Calculated properties

| compound | symmetry | method | density of Dy d states at the Fermi level [per eV per Dy atom] |
|---|---|---|---|
| Dy4MgSb5 | I4/m | r²SCAN | 0.18 |
| Dy3ZnC | Pm-3m | r²SCAN+rVV10 | 0.62 |
| cubic InDy3C | Pm-3m | r²SCAN+rVV10 | 0.10 |
| Dy3SnC | Pm-3m | r²SCAN+rVV10 | 0.60 |